Computed values

At the r²SCAN level, tetragonal LaNiGa3 [I4mm] shows a superconducting transition temperature for μ* = 0.10 of 1.3 K and a superconducting transition temperature for μ* = 0.16 of 0.33 K.
At the PBEsol + SOC level, hexagonal Co3SnGe2 [P6/mmm] shows a superconducting transition temperature for μ* = 0.10 of 0.00 K and a superconducting transition temperature for μ* = 0.16 of 0.00 K.
According to PBEsol + SOC, hexagonal TiIrGa [P-62m] has a superconducting transition temperature for μ* = 0.10 of 0.00 K and a superconducting transition temperature for μ* = 0.16 of 0.00 K.
At the PBEsol + SOC level, fcc Au shows a superconducting transition temperature for μ* = 0.10 of 0.00 K and a superconducting transition temperature for μ* = 0.16 of 0.00 K.
At the r²SCAN level, cubic Ti4As3 [I-43d] shows a superconducting transition temperature for μ* = 0.10 of 9.8 K and a superconducting transition temperature for μ* = 0.16 of 5.6 K.
According to r²SCAN, trigonal IrAuSn2 [P-3m1] has a superconducting transition temperature for μ* = 0.10 of 1.0 K and a superconducting transition temperature for μ* = 0.16 of 0.29 K.
At the r²SCAN level, rhombohedral Mg2Ni3Si [R-3m] shows a superconducting transition temperature for μ* = 0.10 of 0.00 K and a superconducting transition temperature for μ* = 0.16 of 0.00 K.
At the r²SCAN level, tetragonal Zr4NiP [P4/mcc] shows a superconducting transition temperature for μ* = 0.10 of 3.6 K and a superconducting transition temperature for μ* = 0.16 of 1.5 K.
At the PBEsol + SOC level, purple plague (AuAl2) shows a superconducting transition temperature for μ* = 0.10 of 0.17 K and a superconducting transition temperature for μ* = 0.16 of 0.00 K.
According to PBEsol + SOC, rhombohedral Sn4P3 [R-3m] has a superconducting transition temperature for μ* = 0.10 of 1.0 K and a superconducting transition temperature for μ* = 0.16 of 0.18 K.
At the r²SCAN level, tetragonal CaCoIrSi2 [I-4m2] shows a superconducting transition temperature for μ* = 0.10 of 0.00 K and a superconducting transition temperature for μ* = 0.16 of 0.00 K.
According to r²SCAN, rhombohedral La8AsSe3S4 [R-3m] has a superconducting transition temperature for μ* = 0.10 of 0.14 K and a superconducting transition temperature for μ* = 0.16 of 0.00 K.
At the PBEsol + SOC level, hexagonal ZrPtAl [P-62c] shows a superconducting transition temperature for μ* = 0.10 of 0.71 K and a superconducting transition temperature for μ* = 0.16 of 0.12 K.
According to r²SCAN, Ti3CAs [Cmcm] has a superconducting transition temperature for μ* = 0.10 of 0.16 K and a superconducting transition temperature for μ* = 0.16 of 0.00 K.
According to r²SCAN, tetragonal LaCo2B2 [I4/mmm] has a superconducting transition temperature for μ* = 0.10 of 0.32 K and a superconducting transition temperature for μ* = 0.16 of 0.00 K.
According to r²SCAN, tetragonal YCo2B2 [I4/mmm] has a superconducting transition temperature for μ* = 0.10 of 0.00 K and a superconducting transition temperature for μ* = 0.16 of 0.00 K.